Computed values

galena (PbS) (Fm-3m) by MACE-MPA-0 (machine-learned potential) → E_f -0.54 eV/atom; vs lab value: formation enthalpy -100 kJ/mol (298 K)
trigonal InB3N4 (No. 156), (11-20) slab, 6.9 Å film by r2SCAN → ionization potential 5.02 eV
orthorhombic SnGe2 (No. 74), (001) slab, 12.0 Å film, hydrogen-capped by r2SCAN → electron affinity χ 4.01 eV
tetragonal Zr2PdH2 (No. 139), (100) slab, 6.3 Å film by r²SCAN+D3(BJ)-ATM → workfunction 3.95 eV
rhombohedral Sn3Se4 (No. 166) by vdW-DF-cx → calculated energy gap 0.00 eV
orthorhombic pentatantalum trisilicide (Ta5Si3) (No. 69), nickel atom occupying a silicon lattice site (Ni_Si) (9-fold site), 1 in 12 by r²SCAN+rVV10 (remark: doubtful) → substitutional energy 0.61 eV
triclinic Ga2Al5P4As3 (No. 1) by DD-RSH-CAM → calculated largest spacing between adjacent energy levels near the Fermi level 2.143 eV, calculated gap between the highest occupied and lowest unoccupied levels 2.143 eV
tetragonal Ru3NiAl4 (No. 139), iron atom occupying a nickel lattice site (Fe_Ni), 1 in 4 by r2SCAN → average DOS within approximately ±0.4 eV of the Fermi level 0.428 states/eV per atom, degree of spin polarisation around E_F -11.57 %, total magnetization of the cell 3.061 μB, maximum local spin moment 2.728 μB
trigonal ordered Zr0.75Ti0.25Se0.25Te1.75 (No. 156), phosphorus atom occupying a tellurium lattice site (P_Te) (site 6 of 7), 1 in 21 by r²SCAN+D3(BJ) → lattice parameter a 3.894 Å, c 26.16 Å, doped-site bond distance d_avg, averaged over the 3 nearest neighbours 2.535 Å, relative change in volume per atom -1.508 %
trigonal Li2RuBr6 (No. 162), two-dimensional structure, 1 layer by r²SCAN+D3(BJ) → E_f -1.11 eV/atom
monoclinic Na5HCl2F2 (No. 12) by SevenNet-0+D3(BJ) (machine-learned potential) (remark: doubtful: the cell and its end members may not have kept one structure) → formation energy referenced to the C2/m phases of Na5HF4 and Na5HCl4 44.04 meV atom⁻¹
cubic CoPt3 (No. 221), gold atom occupying a platinum lattice site (Au_Pt), 1 in 24 by PBEsol+DMFT → largest screened d-shell local moment in the paramagnetic phase 1.758 μB, largest unscreened (instantaneous) d-shell local moment 1.970 μB
BeZnS2 (Pmn21), (010) surface, 7.2 Å film by r2SCAN → ionization potential 6.24 eV
tetragonal ordered MgIn0.8Al0.2 (No. 123), (110) slab, 9.0 Å film by r2SCAN → workfunction 3.94 eV
tetragonal K2AgCuF6 (No. 139) by PBEsol → average DOS within approximately ±0.4 eV of the Fermi level 0.314 states/eV per atom
tetragonal SnHg3Se4 (No. 121), (100) slab, 12.5 Å film by HSE06 (remark: doubtful: it includes the strain energy of another functional's geometry) → surface energy 0.18 J/m2
monoclinic VInF3 (No. 12), (010) slab, 8.0 Å film by r²SCAN+D3(BJ)-ATM (remark: doubtful) → workfunction 3.87 eV
Sr2Ag3ZnAl4 (P-4m2) by r²SCAN-L → average DOS within approximately ±0.4 eV of the Fermi level 0.463 states/eV per atom
monoclinic Hg6ZnSe3Te4 (No. 8), neutral missing tellurium atom (V_Te) (site 1 of 4), 42-atom cell by HSE06 → calculated gap between the highest occupied and lowest unoccupied levels 0.037 eV
Sr3Cu2O5 (Immm), N substituting for O (site 2 of 3), 1 in 25 by r²SCAN+D4 → average DOS within approximately ±0.4 eV of the Fermi level 0.223 states/eV per atom
PdSnSe4 (C2/m), neutral Sn vacancy, 36-atom cell by r²SCAN+D3(BJ) → calculated largest spacing between adjacent energy levels near the Fermi level 0.239 eV, calculated gap between the highest occupied and lowest unoccupied levels 0.239 eV
α-As2Te3 (C2/m), Mo substituting for As (6-fold site), 8.33% Mo by r²SCAN+rVV10 → total magnetization of the cell 3.001 μB, maximum local spin moment 2.266 μB
hexagonal copper germanide (Cu3Ge) (No. 194), silver atom occupying a copper lattice site (Ag_Cu), 1 in 18 by HSE06 → average DOS within approximately ±0.4 eV of the Fermi level 0.217 states/eV per atom
tetragonal TaIr2Ga (No. 123), neutral missing tantalum atom (V_Ta), 32-atom cell by r²SCAN+SOC → average DOS within approximately ±0.4 eV of the Fermi level 0.409 states/eV per atom